Calculated properties

[r²SCAN+D3(BJ)-ATM] Ac2SiBr2 (space group P-3m1): formation enthalpy = -1.7 eV per atom
[DFT (r2SCAN)] CaNb₆Sn₆ (space group P6/mmm), aluminum replacing tin (site 2 of 3), 1 of 18 replaced: average DOS within approximately ±0.4 eV of the Fermi level = 0.500 states/eV per atom
[DFT (r2SCAN)] In₃Ga₂As₃Sb₂(1 0 0) slab (space group Imm2), film thickness 6.5 Å: EA = 4.5 eV
[DFT-PBEsol] HfTiMoNi (space group P4mm), (110) surface, 9.0 Å film: average DOS within approximately ±0.2 eV of the Fermi level = 1.169 states/eV per atom
[hybrid DFT (HSE06)] In₃Ga₃As₂Sb₄ (space group P3m1), aluminum replacing indium (site 1 of 3), 1 of 9 replaced: calculated HOMO-LUMO gap = 0.088 eV
[DFT-PBEsol] BaFeSi₃, (100) surface slab, around 8 Å in thickness, indices relative to the ordered structure's axes, outermost Fe exchanged for Ni: average nearest-neighbor distance = 2.473 Å, separation of the outermost nuclei along the surface normal = 6.875 Å, distance from a substituted site to the nearest host atom in the film = 2.271 Å
[hybrid DFT (HSE06)] HfZrIr₂W₂ (space group Imm2): calculated E_gap = 0.0 eV
[hybrid DFT (HSE06)] MoSi2-type Cr₂Al, copper replacing chromium, 1 of 18 replaced: substitution energy = -0.4 eV
[MACE-MPA-0 (machine-learned potential)] CaCoF₄(0 0 1) slab (space group I4₁/a), film thickness 10.9 Å: specific surface energy = 0.5 J/m²
[DD-r²SCANH] In7GaP6Sb2 (space group Cm): calculated widest band gap in the vicinity of the Fermi level = 1.024 eV, calculated HOMO-LUMO gap = 1.024 eV
[DFT-PBEsol] Ti₃As (space group I4̄): average DOS within approximately ±0.4 eV of the Fermi level = 0.904 states/eV per atom
[PBEsol+DMFT] Fe₂Ir₄GaAl (space group P4/mmm), silver replacing iridium, 1 of 16 replaced: max. long-lived d moment (PM state) = 2.876 μ_B, maximum equal-time d-shell moment = 3.020 μ_B